[r²SCAN+rVV10] slab model of the orthorhombic Pca21 HfO2 (001) surface (free-standing, 6 cation layers), polar axis c, 1×2 cell, with 2 × (OH⁻ added on the positive face and H⁺ added on the negative face), doped with 1 Y for Hf and 1 interstitial H per 52 Å² cell, dopants in the outermost cation layer at the polarization's positive face (remark: this method missed its lab check; includes a lasting rearrangement of the host with the dopants in the middle): segregation energy ΔE_seg (zero for Y at the film centre, negative = more stable) = -1.336 eV per Y
[PBEsol on r²SCAN+rVV10 geometries] free-standing Hf0.5Zr0.5O2 slab (parent phase: tetragonal P42/nmc, orientation: (101), cation layers: 6), indexed on a 3.6 × 3.6 × 5.2 Å cell, Hf and Zr in alternate planes, bare, doped with 2 Y for Hf and 1 O vacancy per 45 Å² cell, dopants in the outermost cation layer (remark: the same calculation in r2SCAN+rVV10 missed its lab check; the doped film is only metastable; the doped film is only metastable with the dopants in the middle): segregation energy ΔE_seg (zero for Y at the film centre, negative = more stable) = -0.563 eV per Y
[r²SCAN+rVV10] free-standing ZrO2 slab (parent phase: tetragonal P42/nmc, orientation: (101), cation layers: 6), indexed on a 3.6 × 3.6 × 5.2 Å cell, 1×2 cell, bare, doped with 2 Y for Zr and 1 O vacancy per 91 Å² cell, dopants in the outermost cation layer (remark: this method missed its lab check): segregation energy ΔE_seg (zero for Y at the film centre, negative = more stable) = -0.880 eV per Y